According to PBEsol, rhombohedral MgAl2SnO6 in R3 ((0001)-plane biaxial strain: +0.5%) has a static permittivity of 11. At the r²SCAN+D3(BJ) level, dolomite-type SrMgC2O6 ((0001) biaxial strain, ε∥ = +2%, ε⊥ = 0) shows a static permittivity of 9. At the r²SCAN level, tetragonal BeZn3Te4 in I-42m ((001)-plane biaxial strain: +1%) shows a static permittivity of 10. At the PBEsol level, monoclinic BaSi4O9 in C2 shows a static permittivity of 11. At the r²SCAN level, B1 BaO (under 8 GPa) shows a static permittivity of 35. In experiments on BaO (Fm-3m) at ambient pressure, the static permittivity is 34 (at 248 and 333 K, 600 MHz). According to r²SCAN, Ba3As2P4N8O6 in P-1 (-2.4% uniaxial strain along [001]) has a static permittivity of 11. According to PBEsol, Mg2Zn2S3Se in Pm (-0.8% uniaxial strain along [010]) has a static permittivity of 8. According to PBEsol, Na2CdSnO4 in I-4 has a static permittivity of 7.